Calculated properties

Task: estimate the r²SCAN+rVV10, averaged at 300 K result for KSnP (P6$_3$mc).
Answer: average hole effective mass 0.50 m_e

Task: estimate the r²SCAN, averaged at 300 K result for BaCu$_2$O$_2$ (C2/m).
Answer: average hole effective mass 0.61 m_e

Q: What does r²SCAN+D4, averaged at 300 K give for 1T-germanium disulfide (P$\bar{3}$m1)?
A: The average hole effective mass is 0.57 m_e.

Q: What does r²SCAN+rVV10, averaged at 300 K give for CsAg$_3$S$_2$ (C2/m)?
A: The average hole effective mass is 0.89 m_e.

Q: What does r²SCAN, averaged at 300 K give for NaCdP (Pnma)?
A: The average hole effective mass is 0.61 m_e.

Q: What does r²SCAN+rVV10, averaged at 300 K give for alpha-cuprous aluminum tetrachloride?
A: The average hole effective mass is 12.24 m_e.

Q: What does r²SCAN+rVV10, averaged at 300 K give for AlAsSe$_3$ (Cmc2$_1$)?
A: The average hole effective mass is 0.69 m_e.

Q: What does r²SCAN, averaged at 300 K give for LiBiO$_2$ (Pccm)?
A: The average hole effective mass is 0.99 m_e.

Task: estimate the r²SCAN+rVV10, averaged at 300 K result for Mg$_4$As$_2$S (Fd$\bar{3}$m).
Answer: average hole effective mass 0.85 m_e

Q: What does a calculation of effective masses (r²SCAN on HSE06's structure, without spin-orbit coupling) give for Ba$_2$CaTeO$_6$ (Fm$\bar{3}$m)?
A: The average hole effective mass is 2.49 m_e, the m*$_{DOS}$,e is 0.48 m_e, the m*$_e$ along the lightest axis is 0.49 m_e, the electron effective mass in the heaviest direction is 0.49 m_e, the vertical energy gap from the conduction band edge to the next band up is 1.03 eV and the DOS effective mass m$_d$* for holes is 7.91 m_e.

Q: What does r²SCAN+rVV10, averaged at 300 K give for anti-Ruddlesden-Popper Na$_4$OI$_2$?
A: The average hole effective mass is 6.22 m_e.

Task: estimate the r²SCAN+rVV10, averaged at 300 K result for ZnZrNI$_3$ (Pmmn).
Answer: average hole effective mass 0.90 m_e

Q: What does r²SCAN, averaged at 300 K give for LaInOI$_2$ (P4/nmm)?
A: The average hole effective mass is 0.97 m_e.

Q: What does r²SCAN+rVV10, averaged at 300 K give for PbHfS$_3$ (Pnma)?
A: The average hole effective mass is 1.00 m_e.

Q: What does a calculation of effective masses (r²SCAN on HSE06's structure, without spin-orbit coupling) give for Ra$_2$AcTaO$_6$ (R$\bar{3}$)?
A: The average hole effective mass is 1.73 m_e, the m*$_{DOS}$,e is 2.03 m_e, the m*$_e$ along the lightest axis is 0.73 m_e, the electron effective mass in the heaviest direction is 0.73 m_e, the vertical energy gap from the conduction band edge to the next band up is 1.38 eV and the DOS effective mass m$_d$* for holes is 8.75 m_e.

Q: What does r²SCAN, averaged at 300 K give for Mg$_2$GaSbO$_6$ (R3)?
A: The average hole effective mass is 3.47 m_e.

Q: What does r²SCAN+rVV10, averaged at 300 K give for Rb2AgSbCl6 (I4/m)?
A: The average hole effective mass is 0.51 m_e.

Task: estimate the r²SCAN+rVV10, averaged at 300 K result for YBiO2Br2 (Pmma).
Answer: average hole effective mass 1.08 m_e

Task: estimate the a calculation of effective masses (r²SCAN on HSE06+D3's structure, without spin-orbit coupling) result for I-copper tungsten sulfide (I$\bar{4}$2m).
Answer: average hole effective mass 1.22 m_e, m*$_{DOS}$,e 1.89 m_e, m*$_e$ along the lightest axis 0.84 m_e, electron effective mass in the heaviest direction 8.50 m_e, vertical energy gap from the conduction band edge to the next band up 0.14 eV and DOS effective mass m$_d$* for holes 1.89 m_e

Task: estimate the r²SCAN+rVV10, averaged at 300 K result for HgZn2Se2Br2 (P-4m2).
Answer: average hole effective mass 0.92 m_e

Task: estimate the r²SCAN+rVV10, averaged at 300 K result for Li4AgCl5 (R-3m).
Answer: average hole effective mass 5.71 m_e

Q: What does r²SCAN+U, averaged at 300 K give for sodium ferrite (Fd$\bar{3}$m)?
A: The average hole effective mass is 2.68 m_e.

Task: estimate the r²SCAN+rVV10, averaged at 300 K result for ZnIn$_2$SeS$_2$ (P3m1).
Answer: average hole effective mass 0.70 m_e

Task: estimate the r²SCAN, averaged at 300 K result for defect chalcopyrite cadmium indium telluride.
Answer: average hole effective mass 0.51 m_e

Task: estimate the r²SCAN, averaged at 300 K result for Bi$_2$GeO$_5$ (Cmc2$_1$).
Answer: average hole effective mass 2.04 m_e

Q: What does r²SCAN+U, averaged at 300 K give for ilmenite-type manganese metastannate?
A: The average hole effective mass is 3.83 m_e.

Q: What does r²SCAN+D4, averaged at 300 K give for NbTe$_4$I (C2/c)?
A: The average hole effective mass is 0.79 m_e.

Task: estimate the r²SCAN+rVV10, averaged at 300 K result for CrTeI (I41md).
Answer: average hole effective mass 1.17 m_e

Q: What does r²SCAN, averaged at 300 K give for PbThV$_2$O$_8$ (I$\bar{4}$)?
A: The average hole effective mass is 1.58 m_e.

Task: estimate the r²SCAN, averaged at 300 K result for magnesium orthogermanate (Imma).
Answer: average hole effective mass 4.06 m_e

Task: estimate the r²SCAN+rVV10, averaged at 300 K result for SrPb$_3$GeSe$_5$ (R3m).
Answer: average hole effective mass 0.32 m_e

Q: What does r²SCAN, averaged at 300 K give for AgMgInCl$_6$ (P312)?
A: The average hole effective mass is 2.75 m_e.